Computed values

When monoclinic C₁₀H₇Cu₃I₂N₂S (C2/m, no. 12) is calculated with r²SCAN+rVV10, the K/μ is 2.35, the speed of longitudinal sound waves is 3.08 km/s, the transverse acoustic velocity is 1.60 km/s, the Debye-averaged speed of sound is 1.79 km/s, the θ_D is 227 K and the minimum lattice thermal conductivity is 0.63 W m⁻¹ K⁻¹.
We ran r²SCAN on monoclinic RaCr₅Se₈ (C2/m, no. 12) and found that its worst-axis ρ_0λ is 129 ×10⁻¹⁶ Ω m² and its current spin polarisation P is 100 %.
When cubic Cr₂SnTe₄ (Fd-3m, no. 227) is calculated with r²SCAN+rVV10, the unsigned on-site spin magnetic moment (Cr, w/ SOC) is 3.38 μ_B, the unsigned on-site spin magnetic moment (Te, w/ SOC) is 0.17 μ_B and the net spin magnetisation including spin-orbit coupling is 6.30 μB per formula unit.
When monoclinic Sc₂TiTe₄ (C2/m, no. 12) is calculated with r²SCAN+rVV10 shifted to the HSE06 gap, the long-wavelength refractive index is 3.66, the high-frequency relative permittivity is 13.4, the optical constant n at 589 nm is 3.19, the long-wavelength birefringence is 0.618, the optical birefringence at 589 nm is 0.495 and the optical absorption edge at 1 μm⁻¹ (direct transitions only) is 1.06 eV.